DFT results

Within r2SCAN meta-GGA, monoclinic Rb2CuV2O12P2 [P2_1/c] (300 K) is found to have a median speed (heat carriers) of 1.4 km/s.
Within r2SCAN meta-GGA, KZnB3O6 [P-1] (at 300 K) is found to have a median speed (heat carriers along the best direction) of 2.4 km/s.
orthorhombic nickel hydrogencyanamide (NiC2N4H2) [Pnnm] (300 K) was studied in r2SCAN meta-GGA, where its median speed (heat carriers along the worst direction) equals 2.9 km/s and its median lifetime (heat carriers along the worst direction) equals 8.8 ps.
Within r2SCAN meta-GGA, Ge3N4 [I-43d] (at 600 K) is found to have a median speed (heat carriers) of 3.8 km/s.
orthorhombic lithium tartrate (C4H4Li2O6) [C222_1] (300 K) was studied in r²SCAN+rVV10, where its median speed (heat carriers along the worst direction) equals 1.4 km/s.
orthorhombic germania (GeO2) [Ama2] (300 K) was studied in r2SCAN meta-GGA, where its median speed (heat carriers along the best direction) equals 2.5 km/s.
Within r²SCAN+rVV10, YO(NO3) [Pcca] (at 300 K) is found to have a median speed (heat carriers along the worst direction) of 1.5 km/s and a median lifetime (heat carriers along the worst direction) of 4.7 ps.
Within r²SCAN+rVV10, Se2S [P1] (at 300 K) is found to have a median speed (heat carriers) of 1.2 km/s.
Within r²SCAN+rVV10, triclinic TeS [P1] (300 K) is found to have a median speed (heat carriers along the worst direction) of 0.89 km/s.
Within r2SCAN meta-GGA, monoclinic NaZn(CO3)(OH) [Pc] (300 K) is found to have a median speed (heat carriers along the best direction) of 1.5 km/s.
Egyptian blue (calcium copper silicate) (300 K) was studied in r2SCAN meta-GGA, where its median speed (heat carriers along the worst direction) equals 1.8 km/s and its median lifetime (heat carriers along the worst direction) equals 2.2 ps.